Q: What does MS1 give for a lead dopant on an arsenic site (Pb_As) (4-fold site) in orthorhombic La2MnIr4As3 (space group C222) (1 of 9 replaced) (remark: not the ground state)?
A: The DOS near EF (about ±0.4 eV) is 0.543 states/eV per atom, the spin polarization near EF is -5.80 %, the cell spin magnetic moment is 12.6 Bohr magnetons and the max. atomic spin moment ms is 3.908 Bohr magnetons.

Task: estimate the PET-OMAD-S (machine-learned potential) result for monoclinic In2S2Se (space group C2/c).
Answer: heat of formation -0.5 eV/atom

Q: What does rVV10 give for a two-dimensional structure of monoclinic VSnS4 (space group P2/c) (2-layer) (remark: doubtful: the gap is so narrow that the bands may be crossed or inverted)?
A: The computed bandgap is 0.0 eV.

Task: estimate the vdW-DF2 result for the orthorhombic RuCo4Ni (1 1 0) surface (space group Amm2) (6.4 Å thick film) (remark: doubtful: it includes the strain energy of another functional's geometry).
Answer: specific surface energy 2.0 J/m2

Task: estimate the PET-OMat-S (machine-learned potential) result for the monoclinic Ni3Cu (0 1 0) surface (space group C2/m) (6.2 Å thick film).
Answer: specific surface energy 2.3 J/m2

Task: estimate the r2SCAN result for Ca3CoMnO6 (space group R-3c).
Answer: heat of formation -2.6 eV/atom

Task: estimate the MACE-MPA-0 (machine-learned potential) result for tetragonal HfTaN (space group P4/nmm).
Answer: bulk modulus K 258 GPa

Task: estimate the PBEsol result for a lead dopant on a magnesium site (Pb_Mg) in tetragonal MgMnP (space group P4/nmm) (1 of 8 replaced).
Answer: substitution energy 1.9 eV

Q: What does HSE06 give for a slab cut parallel to the (100) plane of YScGa (≈8-Å-thick layer with the outermost Ga substituted by In, indices in the ordered crystal's lattice basis)?
A: The DOS near EF (about ±0.2 eV) is 1.131 states/eV per atom.

Task: estimate the HSE06 result for the tetragonal Ti8Nb (0 0 1) surface (space group I4/mmm) (6.0 Å thick film).
Answer: computed bandgap 0.0 eV

Q: What does r2SCAN give for the (010) surface of La2ScTiO6 (space group P21/c) (5.7 Å film)?
A: The E_vac − E_CBM is 2.0 eV.

Q: What does HSE06 give for the (11-20) surface of RbScTe2 (space group R-3m) (10.6 Å film)?
A: The valence band maximum below the vacuum level is 4.5 eV.

Q: What does r2SCAN give for the rhombohedral Sc4Pd2AuIn (11-20) surface (space group R-3m) (4.7 Å thick film)?
A: The specific surface energy is 1.2 J/m2.

Task: estimate the HSE06 result for a slab cut parallel to the (100) plane of CaPdAgSi2 (thickness ≈ 10 Å, Cd substituted for the outermost Ag).
Answer: computed bandgap 0.0 eV

Task: estimate the PET-MAD-S 1.6 (machine-learned potential) result for a neutral vacancy on the iridium sublattice (V_Ir) (site 1 of 3) in orthorhombic Hf2Ir5Pt (space group Pbam) (supercell size: 32 atoms, reference: pure elements).
Answer: defect formation enthalpy ΔHf 2.5 eV

Task: estimate the WC result for the (001) surface of Mn2Pd3Au6 (space group C2/m) (9.8 Å film) (remark: doubtful: it includes the strain energy of another functional's geometry).
Answer: specific surface energy 1.8 J/m2